Calculations on In2Al5As4Sb3 (R3m) (uniaxial [0001] strain of +1.5%) with DFT (r2SCAN) yield a strain averaged over the two transverse directions of -0.308 %.
With WC, we obtain for Cr2Ru3Sn (P4/mmm) a density of states within about 0.2 eV of the Fermi energy of 1.163 states/eV per atom, a spin polarization ratio near the Fermi energy of 11.66 % and a largest on-site spin moment of 0.937 Bohr magnetons.
With hybrid DFT (HSE06), we obtain for BaCaCo2O8 (C2) (on the lattice of BaCaIr2O8) a calculated band gap E_g of 1.16 eV.
With DFT (r2SCAN), we obtain for CoPt5Cu4 (P4/mmm) a density of states within about 0.2 eV of the Fermi energy of 0.731 states/eV per atom, a spin polarization ratio near the Fermi energy of -18.93 %, a G_Hill of 74.58 GPa, a Hill Young's modulus E_H of 200.5 GPa, an elastic constant C11 of 353.0 GPa and an elastic constant C12 of 133.7 GPa.